Crystal	Space group	System	Method	Remark	Result
tetragonal YNbO4	-	at 5 GPa	DFT (PBEsol)	-	enthalpy relative to the P-4m2 phase -187.4 meV per atom
YCuOS	Pmm2	+2.4% biaxial strain in the (001) plane, other dimensions held	DFT (PBEsol)	-	calculated bandgap energy 0.00 eV
cobalt copper chromium oxide (CoCuCr4O8)	F-43m	-	DFT (PBEsol)	not the ground state; doubtful	volume per atom 9.9 Å3/atom
barium silver antimonide (Ba2AgSb)	Fm-3m	+1% biaxial strain in the (110) plane, other dimensions held	PBE+D3(BJ)	-	lowest optical-branch frequency at the BZ center (negative for an imaginary mode) 57.33 cm-1
Ni3Ag2CuSn2	Pm	+1.5% biaxial strain in the (010) plane, other dimensions held	DFT (PBEsol)	-	mean distance to the closest neighbouring atom 2.590 Å; minimum first-shell coordination distance d_min of Cu 2.600 Å; longest center-to-vertex distance in the Cu coordination polyhedron 2.852 Å
Ba2ScTaO6	Pmm2	-1% biaxial strain in the (010) plane	DFT (PBEsol)	without LO-TO splitting	highest optical phonon frequency at Γ 737 cm-1
lithium gold fluoride (LiAuF6)	R-3	-	DFT-LDA	-	volume per atom 10.6 Å3/atom
ordered Hg0.5Cd0.5Te	R3m	-	Stillinger-Weber (force field)	-	elastic stiffness c44 15.42 GPa; Voigt-Reuss-Hill Poisson ratio ν_VRH 0.323; longitudinal wave velocity of the polycrystalline aggregate 3.059 km s⁻¹; speed of sound (shear waves, polycrystal) 1.565 km s⁻¹; ΘD (elastic) 161.4 K
D022 VPd3	I4/mmm	+1.2% biaxial strain in the (001) plane	DFT (PBEsol)	-	density of states within about 0.2 eV of the Fermi energy 0.830 states/eV per atom; ⟨vF⟩ 2.859 10⁵ m/s; spin polarisation near the Fermi level 23.22 %; maximum site-projected spin moment 0.368 μ_B; strain energy 3.340 meV per atom; avg. in-plane stress (+ = tension) 3.228 GPa
indium aluminum gallium oxide (In2AlGaO6)	R3	-	MACE-MPA-0 (machine-learned potential)	-	lowest optical-branch frequency at the BZ center (negative for an imaginary mode) 134.2 cm-1
LiNaClBr	R3m	-1.5% biaxial strain in the (0001) plane	DFT (PBE)	-	lowest optical-branch frequency at the BZ center (negative for an imaginary mode) 81.63 cm-1; relative permittivity εr (electronic contribution, averaged over directions) 2.925
ordered Sn0.75Si0.25O2	R-3	+0.8% biaxial strain in the (0001) plane	vdW-DF2	-	directional harmonic mean hole mass ⟨1/mh*⟩⁻¹ 2.429 m₀
praseodymium manganese zinc phosphide (PrMn2ZnP3)	Cmcm	-	DFT (PBE)	-	E_form -0.56 eV atom⁻¹
W4S7Se	P3m1	+0.8% biaxial strain in the (0001) plane	PBE+D3(BJ)	without LO-TO splitting	highest optical phonon frequency at Γ 431 cm-1
HfTi5C3N3	Pm	+1.5% shear strain between [001] and [010]	GFN1-xTB (tight binding)	-	strain energy 0.803 meV per atom; shear stress 1.742 GPa
MnFePd6	P4/mmm	on the lattice of MnFeNi6	DFT (PBEsol)	-	total magnetic moment per atom 1.00 μB/atom